DFT results

1. amorphous SiO2 with 4.1 Si-CH3 per nm², O atom (in C2H4O2; bonded to H and C; donating an H bond to O) of reacted acetic acid (turned into C3H7O2 (with CH3 from the slab, on Si)), coverage 0.69 per nm²: r2SCAN+rVV10 (remark: one small patch, and a learned potential made the glass; other products may be lower) bond length O-H 0.97 Å, bond length O-C 1.40 Å, hydrogen-bond length from H to its acceptor (donated to O) 1.90 Å, height above the adsorbate-free surface's top heavy atom -1.2 Å
2. non-crystalline Al$_2$O$_3$ carrying 7.2 OH per nm² of surface, surface O atom (bonded to H and 2 Al, and to In of the adsorbate; donating an H bond to O; 1.3 Å below the adsorbate-free surface's top heavy atom) beside intact adsorbed InCl3, coverage 0.90 per nm²: r2SCAN+rVV10 (remark: one small patch, and a learned potential made the glass; the surface is metastable, as it has a lower form; a bond of the surface opens) bond length O-H 1.00 Å, shortest bond length O-Al 1.87 Å, longest bond length O-Al 1.95 Å, bond length O-In (to the adsorbate) 2.39 Å, hydrogen-bond length from H to its acceptor (donated to O) 1.76 Å
3. ($\bar{1}$11)-oriented monoclinic HfO$_2$ after surface hydroxylation (2.3 × 10¹⁴ terminal and 2.3 × 10¹⁴ bridging OH groups/cm²), surface O atom (bonded to H and Hf, and to Si of the adsorbate; donating an H bond to O; 0.4 Å above the adsorbate-free surface's top heavy atom) beside reacted SiMe3(OMe) (split into C3H9Si (on O) and CH3O (on Hf)), coverage 0.76 per nm²: r2SCAN+rVV10 (remark: other products may be lower) bond length O-H 0.99 Å, bond length O-Hf 2.30 Å, bond length O-Si (to the adsorbate) 1.69 Å, hydrogen-bond length from H to its acceptor (donated to O) 1.82 Å
4. non-crystalline InGaZnO$_4$ carrying 6.9 OH per nm² of surface, surface O atom (bonded to 2 H and In; donating an H bond to Cl, donating an H bond to O; 0.3 Å above the adsorbate-free surface's top heavy atom) beside intact adsorbed ZrCl4, coverage 0.86 per nm²: r2SCAN+rVV10 (remark: one small patch, and a learned potential made the glass; the surface is metastable, as it has a lower form; a bond of the surface opens) bond length O-H 0.99 Å, bond length O-In 2.20 Å, hydrogen-bond length from H to its acceptor (donated to O) 1.74 Å, hydrogen-bond length from H to its acceptor (donated to Cl) 2.02 Å